Relaxed structures from a DFT study of the etch step (*O)SiF3 + HCl(g) + NH3(g) → *OH + NH3(g) + SiClF3(g) (HCl breaking the last Si-O back bond, with NH3 as the proton's relay; once the site has reacted with 2 HF) on amorphous SiO2 with 4.1 OH per nm²

They can include metastable forms, forms that only their symmetry keeps from distorting, and reference structures, such as a clean host or a free molecule. Many lattices were held, and may come from another functional. Learned potentials proposed many of the starting structures, and made any amorphous part.

A slab (1 Cl, 3 F, 17 H, 1 N, 59 O and 29 Si atoms), relaxed in r2SCAN+rVV10 with the first 34 atoms held:
110
Lattice="12.0481 0 0 -0.1842 12.0409 0 0 0 27.5" pbc="T T F"
H 6.495 8.504 6
H 1.397 2.37 6.221
H 5.891 4.253 6.189
H 11.44 11.547 6.235
O 0.269 11.591 6.618
O 0.771 2.226 6.933
O 8.161 3.645 7.092
H 10.633 4.226 7.212
Si 6.606 3.958 7.436
Si 6.571 8.685 7.449
Si 0.771 0.764 7.654
O 7.192 10.182 7.743
H 2.94 4.14 7.884
Si 9.444 3.98 8.027
O 5.941 2.668 8.148
O 7.549 7.546 8.092
O 5.076 8.57 8.086
O 2.237 0.405 8.21
O 6.488 5.182 8.481
O 9.145 0.083 8.704
O 11.695 0.874 8.784
O 9.067 5.368 8.81
O 3.884 10.753 8.875
O 9.703 2.679 8.951
Si 7.654 6.183 8.968
Si 7.948 10.878 9
Si 3.326 0.06 9.347
Si 10.2 1.178 9.301
Si 4.285 9.267 9.312
O 8.806 9.659 9.647
O 2.968 8.441 9.835
O 6.863 11.426 10.101
O 5.329 9.28 10.562
O 2.308 11.819 10.685
Si 2.943 4.272 9.35
O 2.966 5.87 9.5
O 4.483 1.151 9.66
Si 5.347 2.523 9.653
O 4.312 3.707 9.998
O 1.709 3.579 10.179
O 7.31 6.485 10.513
Si 2.871 7.024 10.598
O 6.566 2.686 10.709
O 10.27 1.048 10.905
Si 9.274 9.51 11.195
O 1.469 6.79 11.378
O 10.825 9.865 11.397
O 4.173 7.046 11.579
Si 1.289 3.252 11.725
O 8.993 8.027 11.745
Si 7.162 11.515 11.713
O 11.725 3.076 11.808
O 9.039 3.142 11.908
Si 7.653 7.14 11.938
Si 4.977 8.429 11.925
Si 10.375 2.205 12.041
Si 7.519 2.536 12.017
Si 2.048 0.276 12.146
O 7.754 0.952 12.147
O 8.412 10.561 12.059
O 2.037 1.899 12.245
O 0.349 11.789 12.276
O 6.43 8.053 12.514
O 1.735 4.514 12.668
Si 11.668 10.405 12.656
Si 1.254 6.062 12.815
O 5.994 11.106 12.764
O 3.993 9.253 12.901
O 0.66 9.228 13.024
O 7.908 6.016 13.052
O 2.78 11.616 13.279
O 6.789 3.047 13.365
O 11.777 6.077 13.369
O 10.413 1.483 13.488
O 2.043 7.048 13.861
O 10.737 10.854 13.928
H 7.29 3.624 13.975
Si 3.428 10.309 13.995
Si 1.296 8.439 14.301
Si 6.145 11.101 14.41
Si 10.867 0.335 14.524
H 6.734 1.283 14.508
Si 8.278 6.212 14.619
O 9.693 7.02 14.667
Si 11.241 6.594 14.825
H 6.918 9.017 14.885
O 2.356 9.49 14.923
O 4.64 10.793 14.937
O 6.911 0.452 14.978
O 7.168 9.959 14.962
O 0.289 0.63 15.142
O 8.312 4.669 15.131
O 0.027 7.976 15.222
O 7.137 7.154 15.322
H 0.494 1.501 15.492
O 9.755 0.273 15.706
O 11.449 5.44 15.928
H 10.31 9.23 15.929
H 8.678 9.623 15.959
H 8.437 4.547 16.083
H 7.235 7.088 16.291
N 9.48 9.283 16.525
F 8.227 2.264 16.599
H 10.876 5.561 16.712
Si 9.012 0.952 16.937
H 9.287 8.317 16.925
H 9.645 9.931 17.29
F 7.899 11.925 17.615
Cl 8.99 6.467 17.703
F 10.086 1.354 18.016

A slab (3 F, 13 H, 59 O and 29 Si atoms), relaxed in r2SCAN+rVV10 with the first 34 atoms held:
104
Lattice="12.0481 0 0 -0.1842 12.0409 0 0 0 27.5" pbc="T T F"
H 6.495 8.504 6
H 1.397 2.37 6.221
H 5.891 4.253 6.189
H 11.44 11.547 6.235
O 0.269 11.591 6.618
O 0.771 2.226 6.933
O 8.161 3.645 7.092
H 10.633 4.226 7.212
Si 6.606 3.958 7.436
Si 6.571 8.685 7.449
Si 0.771 0.764 7.654
O 7.192 10.182 7.743
H 2.94 4.14 7.884
Si 9.444 3.98 8.027
O 5.941 2.668 8.148
O 7.549 7.546 8.092
O 5.076 8.57 8.086
O 2.237 0.405 8.21
O 6.488 5.182 8.481
O 9.145 0.083 8.704
O 11.695 0.874 8.784
O 9.067 5.368 8.81
O 3.884 10.753 8.875
O 9.703 2.679 8.951
Si 7.654 6.183 8.968
Si 7.948 10.878 9
Si 3.326 0.06 9.347
Si 10.2 1.178 9.301
Si 4.285 9.267 9.312
O 8.806 9.659 9.647
O 2.968 8.441 9.835
O 6.863 11.426 10.101
O 5.329 9.28 10.562
O 2.308 11.819 10.685
Si 2.95 4.267 9.349
O 2.977 5.865 9.498
Si 5.347 2.516 9.647
O 4.481 1.148 9.657
O 4.317 3.702 10.002
O 1.714 3.576 10.176
O 7.342 6.466 10.531
Si 2.872 7.023 10.589
O 6.585 2.66 10.676
O 10.271 1.054 10.906
Si 9.264 9.52 11.198
O 1.452 6.8 11.344
O 10.81 9.892 11.4
O 4.168 7.044 11.579
Si 1.278 3.249 11.716
Si 7.146 11.527 11.713
O 11.714 3.09 11.788
O 9.016 8.03 11.754
O 9.032 3.158 11.909
Si 4.986 8.42 11.924
Si 10.368 2.215 12.038
Si 7.521 2.529 11.993
Si 7.687 7.134 11.953
Si 2.038 0.27 12.146
O 7.797 0.953 12.139
O 8.359 10.53 12.064
O 2.02 1.897 12.246
O 0.346 11.78 12.291
O 6.436 8.019 12.515
O 1.707 4.523 12.656
Si 11.625 10.422 12.685
O 5.941 11.196 12.746
Si 1.226 6.075 12.777
O 4.018 9.246 12.909
O 8.011 6.043 13.093
O 0.576 9.219 13.094
O 6.72 3.053 13.294
O 11.746 6.114 13.344
O 2.766 11.6 13.274
O 10.42 1.523 13.494
O 2.035 7.042 13.825
H 7.186 3.625 13.939
O 10.658 10.893 13.904
Si 3.431 10.304 13.994
Si 1.286 8.424 14.32
H 6.575 1.435 14.416
Si 6.099 11.232 14.401
Si 10.775 0.343 14.544
Si 8.302 6.124 14.677
H 7.09 9.249 14.7
Si 11.387 6.474 14.907
O 2.367 9.465 14.916
O 7.202 10.181 14.933
O 4.617 10.825 14.94
O 6.728 0.64 14.953
O 9.796 6.611 15.045
O 8.02 4.589 15.131
O 0.179 0.606 15.224
O 7.278 7.213 15.328
O 0.106 7.872 15.305
H 0.362 1.464 15.614
O 9.6 0.338 15.655
O 11.84 5.277 15.91
H 8.292 4.177 15.956
H 7.508 7.584 16.185
H 0.674 5.324 16.287
F 8.27 2.336 16.733
Si 8.907 0.905 16.957
F 7.644 11.988 17.554
F 9.993 1.131 18.077

A slab (1 Cl, 3 F, 17 H, 1 N, 59 O and 29 Si atoms), relaxed in r2SCAN+rVV10 with the first 34 atoms held:
110
Lattice="12.0481 0 0 -0.1842 12.0409 0 0 0 27.5" pbc="T T F"
H 6.495 8.504 6
H 1.397 2.37 6.221
H 5.891 4.253 6.189
H 11.44 11.547 6.235
O 0.269 11.591 6.618
O 0.771 2.226 6.933
O 8.161 3.645 7.092
H 10.633 4.226 7.212
Si 6.606 3.958 7.436
Si 6.571 8.685 7.449
Si 0.771 0.764 7.654
O 7.192 10.182 7.743
H 2.94 4.14 7.884
Si 9.444 3.98 8.027
O 5.941 2.668 8.148
O 7.549 7.546 8.092
O 5.076 8.57 8.086
O 2.237 0.405 8.21
O 6.488 5.182 8.481
O 9.145 0.083 8.704
O 11.695 0.874 8.784
O 9.067 5.368 8.81
O 3.884 10.753 8.875
O 9.703 2.679 8.951
Si 7.654 6.183 8.968
Si 7.948 10.878 9
Si 3.326 0.06 9.347
Si 10.2 1.178 9.301
Si 4.285 9.267 9.312
O 8.806 9.659 9.647
O 2.968 8.441 9.835
O 6.863 11.426 10.101
O 5.329 9.28 10.562
O 2.308 11.819 10.685
Si 2.938 4.274 9.351
O 2.967 5.872 9.502
O 4.485 1.149 9.66
Si 5.345 2.524 9.653
O 4.306 3.704 9.998
O 1.701 3.591 10.182
O 7.31 6.486 10.514
Si 2.868 7.025 10.6
O 6.564 2.692 10.709
O 10.268 1.047 10.904
Si 9.273 9.512 11.195
O 1.468 6.795 11.383
O 10.826 9.865 11.397
O 4.17 7.048 11.582
Si 1.286 3.258 11.73
O 8.992 8.029 11.746
Si 7.163 11.517 11.712
O 11.723 3.07 11.815
O 9.039 3.141 11.91
Si 7.654 7.14 11.938
Si 4.977 8.429 11.924
Si 10.373 2.201 12.043
Si 7.518 2.539 12.017
Si 2.046 0.289 12.141
O 7.748 0.955 12.145
O 8.415 10.566 12.06
O 2.048 1.908 12.232
O 0.346 11.8 12.265
O 6.429 8.053 12.515
Si 11.676 10.41 12.647
O 1.73 4.521 12.672
Si 1.253 6.068 12.821
O 5.996 11.103 12.763
O 3.995 9.256 12.902
O 0.682 9.241 13.003
O 7.91 6.016 13.052
O 2.771 11.625 13.281
O 6.79 3.048 13.367
O 11.776 6.093 13.378
O 10.397 1.461 13.482
O 2.045 7.059 13.864
O 10.766 10.851 13.937
H 7.294 3.625 13.975
Si 3.43 10.32 13.987
Si 1.298 8.452 14.29
Si 6.15 11.095 14.408
Si 10.911 0.347 14.517
H 6.773 1.266 14.525
Si 8.279 6.213 14.619
O 9.687 7.032 14.67
Si 11.239 6.618 14.831
H 6.897 8.992 14.872
O 2.349 9.512 14.922
O 4.637 10.812 14.933
O 6.951 0.428 14.982
O 0.318 0.843 15.032
O 7.151 9.932 14.957
O 8.323 4.671 15.131
O 0.02 8.011 15.207
O 7.128 7.145 15.318
O 9.866 0.247 15.759
H 0.747 0.419 15.777
H 10.267 9.244 15.936
H 8.629 9.603 15.946
O 11.456 5.488 15.953
H 8.458 4.55 16.082
H 7.223 7.081 16.288
N 9.43 9.28 16.524
F 8.324 2.256 16.59
H 10.875 5.601 16.731
H 9.252 8.31 16.926
Si 9.119 0.962 16.969
H 9.566 9.935 17.289
Cl 8.962 6.476 17.713
F 8.002 11.942 17.657
F 10.179 1.385 18.05

A slab (3 F, 13 H, 59 O and 29 Si atoms), relaxed in r2SCAN+rVV10 with the first 34 atoms held:
104
Lattice="12.0481 0 0 -0.1842 12.0409 0 0 0 27.5" pbc="T T F"
H 6.495 8.504 6
H 1.397 2.37 6.221
H 5.891 4.253 6.189
H 11.44 11.547 6.235
O 0.269 11.591 6.618
O 0.771 2.226 6.933
O 8.161 3.645 7.092
H 10.633 4.226 7.212
Si 6.606 3.958 7.436
Si 6.571 8.685 7.449
Si 0.771 0.764 7.654
O 7.192 10.182 7.743
H 2.94 4.14 7.884
Si 9.444 3.98 8.027
O 5.941 2.668 8.148
O 7.549 7.546 8.092
O 5.076 8.57 8.086
O 2.237 0.405 8.21
O 6.488 5.182 8.481
O 9.145 0.083 8.704
O 11.695 0.874 8.784
O 9.067 5.368 8.81
O 3.884 10.753 8.875
O 9.703 2.679 8.951
Si 7.654 6.183 8.968
Si 7.948 10.878 9
Si 3.326 0.06 9.347
Si 10.2 1.178 9.301
Si 4.285 9.267 9.312
O 8.806 9.659 9.647
O 2.968 8.441 9.835
O 6.863 11.426 10.101
O 5.329 9.28 10.562
O 2.308 11.819 10.685
Si 2.946 4.267 9.35
O 2.978 5.866 9.495
Si 5.346 2.517 9.648
O 4.483 1.147 9.658
O 4.312 3.7 10.002
O 1.708 3.585 10.181
O 7.34 6.469 10.53
Si 2.873 7.022 10.588
O 6.582 2.67 10.68
O 10.27 1.05 10.906
Si 9.267 9.522 11.198
O 1.455 6.797 11.344
O 10.814 9.891 11.4
O 4.169 7.042 11.577
Si 1.279 3.249 11.723
Si 7.147 11.526 11.713
O 11.716 3.078 11.802
O 9.014 8.033 11.755
O 9.036 3.152 11.913
Si 4.986 8.42 11.923
Si 10.368 2.204 12.044
Si 7.52 2.533 11.995
Si 7.684 7.137 11.951
Si 2.041 0.274 12.145
O 7.783 0.956 12.14
O 8.37 10.54 12.063
O 2.032 1.899 12.239
O 0.35 11.782 12.293
O 6.436 8.024 12.514
O 1.707 4.523 12.664
Si 11.635 10.417 12.681
O 5.948 11.179 12.749
Si 1.231 6.076 12.778
O 4.012 9.243 12.907
O 8.002 6.045 13.091
O 0.593 9.216 13.079
O 6.731 3.063 13.303
O 2.767 11.604 13.278
O 11.754 6.119 13.35
O 10.405 1.495 13.492
O 2.047 7.042 13.824
H 7.215 3.621 13.947
O 10.685 10.878 13.918
Si 3.436 10.305 13.989
Si 1.293 8.421 14.314
H 6.583 1.423 14.416
Si 6.109 11.219 14.404
Si 10.787 0.339 14.549
Si 8.303 6.136 14.672
H 7.083 9.227 14.745
O 6.748 0.627 14.948
Si 11.361 6.495 14.902
O 2.36 9.478 14.915
O 7.203 10.165 14.945
O 4.621 10.821 14.939
O 9.774 6.706 15.014
O 8.091 4.592 15.136
O 0.16 0.804 15.189
O 7.231 7.18 15.323
O 0.111 7.878 15.297
O 9.638 0.266 15.686
H 0.537 0.281 15.901
H 8.455 4.18 15.924
O 11.703 5.288 15.928
H 0.554 4.964 16.01
H 7.394 7.482 16.221
F 8.379 2.32 16.744
Si 8.944 0.862 16.977
F 7.627 11.99 17.542
F 10.013 1.016 18.125
